{"compound": "Fe1 Pd1 Rh1 Sn1", "space_group": "#216", "system": "15 GPa", "method": "PBEsol", "a-axis length [Å]": 6.085, "mass per unit volume [g/cm^3]": 11.32, "mean distance to the closest neighbouring atom [Å]": 2.635, "average nearest-neighbor distance at the 8-coordinate Fe site [Å]": 2.635}
{"compound": "Au3 Bi2 Cu3", "space_group": "#38", "method": "r²SCAN", "E_f [eV per atom]": 0.1}
{"compound": "ordered PbGe0.5Si2.5", "space_group": "#35", "system": "+1.6% [001] uniaxial strain, lateral dimensions fixed", "method": "PBE", "energy difference ΔE with respect to the unstrained lattice [meV atom⁻¹]": 1.839, "uniaxial stress (tension positive) [GPa]": 1.456}
{"compound": "ordered Na0.5Li0.5NbO3", "space_group": "#146", "method": "HSE06@PBE", "calculated Eg^dir [eV]": 5.273}